Computed values

Compound  Symmetry  Case  Theory  Remark  Result
A-type lanthanum sesquioxide  -  Na in an interstitial position  r2SCAN with HSE06 band edges  a lower state may be missing; a further charge may be stable  highest stable charge q 1 e; minimum stable charge q_min 0.00 e
gas-phase electron-impact dissociative ionization e + N2H → NH⁺ + N + 2e  -  parent molecule: diazenyl radical  r2SCAN-D4//ωB97X-D3(BJ)  not checked against measurements; a ground state's spin is unsure; the neutral has a lower form  0 K thermochemical limit for the reaction 19.54 eV
gas-phase ligand exchange between TiBr4 and SiH2Cl2 to form TiBr3Cl and SiH2BrCl  -  -  ωB97X-D3(BJ)  -  ΔS‡(298 K, 1 bar) relative to separated reactants on the singlet surface -164.6 J/(mol K); zero-point vibrational energy contribution to the enthalpy of activation from separated reactants along the singlet path 2.6 kJ/mol
the reaction Co(CO)3(NO)(g) + 2 SiH4(g) → CoSi2(s) + 3 CO(g) + 3/2 H2(g) + NH3(g) + H2O(g)  -  -  RPBE//rev-vdW-DF2  this method missed its lab check, putting depositions too far uphill  ΔE_el for the reaction -1.83 eV; Gibbs free energy change at 200 °C for gaseous reactants and products each at 1 bar -3.72 eV; Gibbs free energy change at 300 °C for gaseous reactants and products each at 1 bar -4.14 eV; Gibbs free energy change at 400 °C for gaseous reactants and products each at 1 bar -4.57 eV
Rh (elemental rhodium)  Fm-3m  under uniaxial strain perpendicular to (100), in-plane lattice parameters fixed  RPBE  not checked against measurements; in r2SCAN an instability sets in before the peak  ideal strength with lateral strains fixed at zero (first peak in true stress) 36.1 GPa; engineering strain at the peak of the tensile stress–strain curve 24 %
gas-phase dissociative electron attachment e⁻ + SnMeEt → SnMe⁻ + C2H5  -  -  PBE0-D3(BJ)//ωB97X-D3(BJ)  not checked against measurements  0 K thermochemical limit for the reaction 1.15 eV
hydroxylated tetragonal SrTiO3(001), SrO-ended, with 3.3 OH that bridge two Sr and 3.3 lattice OH per nm²  -  surface Ti atom (bonded to 6 O; 3.6 Å below the surface's top heavy atom; one of 4 alike)  HSE06 ΔSCF on r2SCAN+rVV10 geometries  its lab check passed, but had no case like this; the real surface's full reconstruction is left out; the surface is metastable, as it has a lower form; its calibration, in a metal, may not carry over; less sure for a transition metal in a compound  Ti 2p3/2 core-electron binding energy (CEBE) relative to vacuum after calibration to a single measured line 460.95 eV
amorphous SiO2 with 4.1 OH per nm²  -  etch step (*O)2Si(OH)2 + HCl(g) → (*O)2SiCl(OH) + H2O(g) (HCl replacing OH), at a site where one Si atom starts bonded to O at 1.60, O at 1.63, O at 1.64, O at 1.64 Å, 1.45 nm² cell  HSE06-D3(BJ)//r2SCAN+rVV10  r2SCAN+rVV10 missed its lab check on barriers; one patch of a glass that a learned potential made; one site of one small amorphous model; the surface is metastable, as it has a lower form  activation barrier relative to the adsorbed state 0.90 eV; TS energy relative to separated reactants 0.54 eV; reverse reaction barrier with the products still adsorbed 0.25 eV
amorphous InGaZnO4 (cooled at 270 K/ps)  -  defect-free, quenched sample 6  r2SCAN ΔSCF  such values missed their lab check; a learned potential made the glass  shift of the mean ΔBE (O 1s − In 3d) from its value in crystalline In2O3 0.21 eV; change in the average O 1s − Ga 2p binding energy difference relative to crystalline β-Ga2O3 -0.34 eV; shift of the mean ΔBE (O 1s − Zn 2p) from its value in crystalline ZnO -0.32 eV
HBr adsorbed on bare TiN(111), ending in Ti  -  coverage 1.08 per nm², intact  vdW-DF2  the same calculation in r2SCAN+rVV10 missed its lab check; at best metastable, as a reacted form is lower in r2SCAN+rVV10  ΔE_ads (negative means binding) -0.32 eV
W(CH3)3 adsorbed on Si-terminated t-WSi2(112)  -  -  optB88-vdW//rev-vdW-DF2  the same calculation in rev-vdW-DF2 missed its lab check; some starts fell apart, so it may be short-lived  reaction energy of formation from solid tungsten, gaseous CH4 and gaseous H2 2.50 eV
gas-phase reaction Y(EtCp)3 + NH3 → Y(EtCp)2(NH2) + EtCpH  -  -  r2SCAN-D4//PBE0-D3(BJ)  not checked against measurements  enthalpy of reaction at 298 K 79.0 kJ/mol
amorphous phase of In-Ga-Zn-O with 1:3:6 cation stoichiometry  -  Zn atom (bonded to 4 O; 3.51 Å from the defect) at an O vacancy (charge +2; the missing O was bonded to 2 Ga and 1 Zn; nearest metals Ga at 1.8 Å, Zn at 2.0 Å, Ga at 2.7 Å, Zn at 3.0 Å and Zn at 3.5 Å)  DFT-r2SCAN  not checked against measurements; a learned potential made the glass; includes a lasting rearrangement of the glass; without the cell's charged background, about 0.2 eV higher per unit of positive charge; with the core hole its sign may differ  initial-state ΔBE(Zn 1s) vs. the Zn mean in the defect-free film 0.25 eV; initial-state ΔBE(Zn 1s) vs. the same atom without the defect 0.07 eV
gas-phase reaction e + Fe(CO)3(OH2) → CO⁺ + Fe(CO)2(OH2) + 2e  -  -  ωB97M-V//ωB97X-D3(BJ)  not checked against measurements; spin-contaminated  0 K thermochemical limit for the reaction 15.51 eV
W(110) with 8.0 F/nm² on the terrace  -  etch step *WOF + *F → WOF2(g) (the W is an adatom, and takes F from the terrace), 1.13 nm² supercell  rev-vdW-DF2//r2SCAN+rVV10  not checked against measurements; other bonds change too; the product is barely a minimum  reaction energy with the adsorbed products as the final state 0.81 eV
NiAl  Pm-3m  Cr on Al's site at the antiphase boundary on (110), with a shift of 1/2[1-11], after sliding sideways from the ideal structure  DFT-r2SCAN  -  chromium Bader net charge at the nearest site to the fault plane 0.57 e; shortest interatomic distance from Cr at the site adjacent to the fault plane (closest site) 2.51 angstrom; Bader charge on Cr in the bulk-like region far from the fault 0.68 e; Cr nearest-neighbour distance far from the fault plane 2.524 angstrom; relaxation volume at a bulk-like site far from the fault plane 1.5 Å3
isolated neutral Ne–Y atom pair  -  lowest state identified, negative values mean the yttrium end is negative  scalar-relativistic r2SCAN  -  μ(R = 0.5 Å) 3.33 D; μ(R = 0.6 Å) 1.26 D; μ(R = 0.7 Å) 1.11 D; μ(R = 0.8 Å) 0.59 D; μ(R = 0.9 Å) -0.35 D; μ(R = 1 Å) -0.47 D
Re2Al  I4/mmm  Al on Re's site  r2SCAN + defect scattering theory  not checked against measurements  average residual resistivity per at.% over crystal directions, dilute limit 35.2 μΩ cm per at.%; a-axis residual resistivity per atomic percent in the dilute limit 29.7 μΩ cm per at.%; Δρ_0,c per at.% in the dilute limit 46.3 μΩ cm per at.%
rocksalt-structured MgO/BeO superlattice with (111) interfaces  -  2 and 1 cation planes in turn, stress-free, space group Pc, pseudocubic axes a ≤ b ≤ c  DFT (LDA)  not checked against measurements; the rock-salt cell is probably only metastable; the rock-salt cell is far from its ideal form; functionals give different space groups  lattice parameter a 4.142 angstrom; b 4.142 angstrom; unit cell parameter c 4.161 angstrom; unit-cell volume per formula unit (V/Z) 17.83 Å3; maximum lattice angle deviation from 90° 2.5 °
monoclinic hafnium(IV) oxide  P21/c  Al dopant on a Hf site, charge +1, spin 1, about C1 symmetry, nucleus: O with 1 Al at 1.99 Å and 3 Hf at 2.20 to 2.55 Å, 3.07 Å from the atom with the most spin  r2SCAN on HSE06 geometries  a lower, rearranged state exists  ¹⁷O quadrupolar coupling constant C_Q -1.86 MHz; net unpaired spin inside the atomic Voronoi polyhedron 0.095 electrons
amorphous phase of In-Ga-Zn-O with 1:2:1 cation stoichiometry  -  O atom (bonded to 2 Ga and 1 Zn; 2.97 Å from the defect) at interstitial H (charge -1; as H on metal; nearest metals Zn at 1.6 Å, In at 2.2 Å, Ga at 2.2 Å, Ga at 3.3 Å and Zn at 3.6 Å)  LAK on r2SCAN geometries  such values missed their lab check; a learned potential made the glass; usually not the lowest form at this charge; includes a lasting rearrangement of the glass  ¹⁷O quadrupole coupling C_Q (eQV_zz/h) 3.04 MHz
pristine (0001) facet of α-phase Al2O3  -  surface O atom (bonded to 2 Al, and to Si of the adsorbate; 0.4 Å above the adsorbate-free surface's top heavy atom) beside reacted SiMe3(OH) (split into C2H7OSi (on Al and O) and CH3 (on Al)), coverage = 0.73/nm2  r2SCAN+rVV10  other products may be lower  smallest bond length d(O–Al) 1.93 angstrom; maximum O–Al bond length 2.03 angstrom; O–Si bond length to the adsorbate 1.67 angstrom
Si–Si bond breaking by HF attack on Si(OH)3-SiH2OH in water (cluster model for Si)  -  1 M etchant, 3 more waters treated explicitly, associative channel  ωB97M-V/SMD//B3LYP-D4  this method missed its lab check  ΔG(separated reactants → reactant complex) at 25 °C 17.3 kJ/mol; free energy of TS1 (Si–F formation with H transfer) relative to the isolated reactants at 25 °C 51.5 kJ/mol; ΔG for forming the first intermediate, an adduct, from the separate reactants at 25 °C 32.0 kJ/mol; relative Gibbs energy of TS2 (Si-Si cleavage, 25 °C, separated reactants = 0) 78.8 kJ/mol; ΔG(IM2) relative to isolated reactants (bond cleaved, new group on central atom, T = 25 °C) 41.8 kJ/mol; free energy at 25 °C of the third activated complex (2 hydrogen transfers) with the separated reactants taken as zero 55.2 kJ/mol
amorphous phase of In-Ga-Zn-O with 1:1:2 cation stoichiometry  -  Zn atom (bonded to 4 O; 3.06 Å from the defect) at interstitial H (charge -1; as a hydroxyl; nearest metals Zn at 2.3 Å, Zn at 2.4 Å, In at 2.5 Å, Zn at 2.8 Å and Zn at 3.1 Å)  DFT-r2SCAN  not checked against measurements; a learned potential made the glass; metals trap two of the electrons, and in HSE06 such forms are almost never as stable as charge +1; without the cell's charged background, about 0.2 eV higher per unit of positive charge; with the core hole its sign may differ  initial-state ΔBE(Zn 1s) vs. the Zn mean in the defect-free film 0.20 eV; initial-state ΔBE(Zn 1s) vs. the same atom without the defect -0.09 eV
trivalent germanium bonded to three other Ge atoms near the Ge(001)/GeO2 interface (nitrided GeO2)  -  0.9 angstroms inside the germanium from interface 1  DFT-r2SCAN  one site in one model; one charge is only metastable; the same calculation in HSE06 failed its lab check on Si and SiC  E(0/-1) − E_V, with E_V of Ge -0.18 eV
aqueous equilibrium [Fe(C2H7O7P2)(H2O)4]²⁺ + H2O ⇌ [Fe(C2H6O7P2)(H2O)5]⁺ + H⁺  -  ligand, in any protonation state: 1-hydroxyethane-1,1-diphosphonate  ωB97M-V/SMD//B3LYP-D4 with 12 explicit outer waters  this method missed its lab check; the method's mean absolute error on like measurements is 1.6 log units  acid dissociation constant (pKa) at 25 °C 2.4; standard Gibbs energy of reaction (Δ_rG°) at 25 °C 13.8 kJ/mol
electron-impact ion-pair formation from gas-phase AsO2I giving I⁺ and AsO2⁻  -  -  B2GP-PLYP-D3(BJ)//ωB97X-D3(BJ)  not checked against measurements  0 K thermochemical limit for the reaction 8.32 eV
the gas-phase reaction RuF3 + SiH4 → RuHF2 + SiH3F  -  -  transition-state theory on r2SCAN-D4//PBE0-D3(BJ)  not checked against measurements; the reactants first form a complex; oxidative addition wasn't searched; at the collision or kT/h limit  log10 of the pseudo-first-order rate coefficient (s⁻¹) at 200 °C under 100 Pa of the co-reactant 6.9
Σ41 (443)[1-10] symmetric tilt grain boundary in CsCl-type RuAl  -  -  DFT-r2SCAN  -  largest interstitial void radius, measured to the nearest nucleus 2.10 angstrom
gaseous [Li(NEtMe)]2  -  -  PBE0-D3(BJ)  -  distance from the central Li to the ligand N atom 1.928 angstrom; intrinsic atomic orbital (IAO) charge of the central Li atom 0.82 e; central-atom Li charge from Bader charge analysis 0.89 e; r(M···M) between the two central atoms 2.261 angstrom
cuprite (red copper oxide)  -  Na-H pair (Na_Cu–H_i), charge 0, C1 but nearly Cs symmetry, local vibrational mode: the 2nd highest of 3  PBEsol at r2SCAN's lattice  -  wave number within the harmonic approximation 757 cm^-1
CHCHCHCHCCC* dissociation to CCHCHCHCCC* + H* at the (110) surface of molybdenum  -  -  r2SCAN+rVV10//rev-vdW-DF2  not checked against measurements  ΔE_r (each adsorbed species calculated separately) -0.51 eV